Task: estimate the GGA-PBE result for Ti2Ta2Co2C (I-4m2).
Answer: lattice parameter along the a axis 8.138 angstrom and unit cell dimension c 11.44 angstrom

Q: What does GGA-PBEsol give for CoCu (Cmmm)?
A: The lattice parameter along the a axis is 2.606 angstrom, the b lattice parameter is 4.052 angstrom, the unit cell dimension c is 4.187 angstrom, the crystal density is 9.199 g/cc and the mean distance to the closest neighbouring atom is 2.409 angstrom.

Q: What does GGA-PBE give for RbScO2 (P6_3/mmc) (biaxially strained by -1.5% in the (0001) plane)?
A: The lattice parameter along the a axis is 3.236 angstrom, the unit cell dimension c is 12.95 angstrom, the crystal density is 4.595 g/cc, the mean distance to the closest neighbouring atom is 2.335 angstrom, the shortest O–neighbor distance in the first coordination shell is 2.166 angstrom and the maximum first-shell O–neighbour separation r_max is 2.166 angstrom.
Measurements on unstrained RbScO2 (β, P63/mmc) find a = 3.25, c = 12.79 Å (X-ray diffraction).

Q: What does PBE+U give for Li4CrNi3O8 (R-3m)?
A: The lattice parameter along the a axis is 5.840 angstrom and the unit cell dimension c is 14.34 angstrom.

Task: estimate the r²SCAN result for SnWO5 (Pmn2_1) (biaxially strained by -4.5% in the (010) plane).
Answer: lattice parameter along the a axis 3.631 angstrom, b lattice parameter 3.950 angstrom, unit cell dimension c 12.78 angstrom, crystal density 6.934 g/cc, mean distance to the closest neighbouring atom 1.856 angstrom and shortest Sn–neighbor distance in the first coordination shell 1.955 angstrom

Q: What does r²SCAN give for a 2D sheet of WMoO6?
A: The lattice parameter along the a axis is 3.707 angstrom, the b lattice parameter is 3.822 angstrom, the mean distance to the closest neighbouring atom is 1.776 angstrom, the distance between the outermost atomic planes is 6.347 angstrom, the shortest Mo–neighbor distance in the first coordination shell is 1.669 angstrom and the maximum first-shell Mo–neighbour separation r_max is 2.091 angstrom.

Q: What does GGA-PBEsol give for Nb2O5 (Pmmn) (-2% strain applied along the [001] axis)?
A: The lattice parameter along the a axis is 3.827 angstrom, the b lattice parameter is 12.95 angstrom, the unit cell dimension c is 3.874 angstrom, the crystal density is 4.597 g/cc, the mean distance to the closest neighbouring atom is 1.869 angstrom and the shortest Nb–neighbor distance in the first coordination shell is 1.802 angstrom.
Experiment gives unstrained Nb2O5 (phase not stated) a density of 4.47 g/cm³.

Q: What does LDA give for Ni6SbTe2 (I4mm)?
A: The lattice parameter along the a axis is 3.733 angstrom, the unit cell dimension c is 18.67 angstrom, the crystal density is 9.306 g/cc, the mean distance to the closest neighbouring atom is 2.500 angstrom, the shortest Te–neighbor distance in the first coordination shell is 2.450 angstrom and the maximum first-shell Te–neighbour separation r_max is 2.641 angstrom.